[r2SCAN+SOC] CaCuAs (P4/nmm) (remark: doubtful: the gap is so narrow that the bands may be crossed or inverted): theoretical Eg = 0.02 eV
[SevenNet-l3i5 (machine-learned potential)] ScIr2Pb (Fm-3m) (remark: doubtful: the cell is unstable against strain in DFT): elastic tensor component C11 = 138.8 GPa, elastic tensor component C12 = 167.1 GPa, elastic tensor component C44 = 44.46 GPa
[r²SCAN] Mg5CdO6 (Amm2): cell volume per atom = 11.8 A^3/atom
[r²SCAN] Mg2Rh (I4/mcm): theoretical density = 4.559 g/cm3, mean nearest-neighbour (NN) spacing = 2.667 Å, a-axis length = 6.137 Å, lattice constant c = 5.860 Å, average Rh-site bond length (10 nearest neighbors) = 2.719 Å
[WC] SrAlPdGe2 (I-4m2): DOS within ~0.2 eV of EF = 0.242 states/eV per atom
[LDA] Ni2InSn (P-6m2): theoretical Eg = 0.00 eV
[GGA-PBEsol] KSnS3 (P-1), biaxial ε∥ = -4.5%, (001) plane: softest optical mode frequency at q = 0 (negative if unstable) = 62.74 1/cm
[HSE06] lutetium stannate (C2/m) (remark: without LO-TO splitting): top zone-centre optical mode = 911 1/cm
[BEEF-vdW] 1T-ZrTe2 (P-3m1): softest optical mode frequency at q = 0 (negative if unstable) = 96.04 1/cm
[r2SCAN+SOC] Hf2TiAlC4 (Pmmm): cell volume per atom = 11.4 A^3/atom
[r²SCAN] W2SiP (P4mm): phonon-limited in-plane resistivity ρab at room temperature = 12.58 micro-ohm cm, 300 K lattice-scattering resistivity along c = 11.41 micro-ohm cm, electron-phonon coupling strength λ = 0.293, electron mean free path λ (300 K) = 11.83 nm
[DSH] Tl2ZrCl4IBr (Cm): theoretical Eg = 4.59 eV
[GGA-PBEsol] MgYGaSn (Pmmm): theoretical Eg = 0.00 eV
[GGA-PBEsol] CdZnSn (P6_3mc) (remark: without LO-TO splitting): top zone-centre optical mode = 152 1/cm
[GGA-PBEsol] hexagonal yttrium disilicide (remark: without LO-TO splitting): top zone-centre optical mode = 416 1/cm
[r²SCAN] V3Cr2W7 (Immm), biaxial ε∥ = +3.6%, (100) plane: maximum first-shell bond length around chromium = 2.739 Å, εzz (z normal to the (100) plane) = -3.467 %
[HSE06] HgMg3SeTe3 (Amm2): formation energy per atom = -0.92 eV atom⁻¹
[BEEF-vdW] MgLaCuZn (Imm2): DOS within ~0.4 eV of EF = 0.605 states/eV per atom
[r2SCAN+D3(BJ)] 1T-platinum diselenide (P-3m1): theoretical Eg = 0.00 eV; vs experiment: PtSe2 (1T, P-3m1): band gap 0.62 eV (film, bilayer, scanning tunneling spectroscopy)
[r²SCAN] BaPbHgO2Br2 (Cm): a-axis length = 12.02 Å, b-axis length = 4.154 Å, lattice constant c = 8.375 Å, theoretical density = 6.918 g/cm3, mean nearest-neighbour (NN) spacing = 2.509 Å, lattice parameter β (conventional cell) = 122.2 °
[r²SCAN] AlBAs2 (P-4m2) (remark: without LO-TO splitting): top zone-centre optical mode = 630 1/cm
[r2SCAN-L] Mo2RhS2Se4 (P3m1) (remark: doubtful: it includes the strain energy of another functional's geometry): formation energy per atom = -0.51 eV atom⁻¹
[GGA-PBEsol] CsZnCdBO3Cl2 (R3): orientationally averaged electronic relative permittivity εr,∞ = 2.577, zero-frequency electronic refractive index (directional average) = 1.605, signed birefringence (nε − nω) = -0.011
[r2SCAN+D4] As4O2SeS3 (P1): average electron effective mass = 0.34 mₑ